r²SCAN+rVV10 gives a surface Mo atom (bonded to 10 Mo, and to C of the adsorbate; level with the adsorbate-free surface's top heavy atom) beside the adsorbed product of the step Ru(dmbd)(CO)3 → Ru(dmbd)(CO)2* + CO* (dmbd = 2,3-dimethylbutadiene) on bare (110)-oriented molybdenum surface (0.89 nm⁻² coverage) (remark: the product may have lower forms) a smallest bond length d(Mo–Mo) of 2.65 Å, a longest Mo–Mo bond length of 3.17 Å and a Mo–C bond length to the adsorbate of 1.97 Å.